First-principles data

MgCl2(10-14), reaction Mg* + 2 Cl* + 2 CF3COOH(g) → Mg vacancy + Mg(CF3COO)2(g) + 2 HCl(g) at a top Mg atom (originally bonded to 5 Cl), 1.56 nm² cell by rev-vdW-DF2//r2SCAN+rVV10 (remark: r2SCAN+rVV10 missed its lab check on which materials etch) => net reaction energy per atom removed 2.56 eV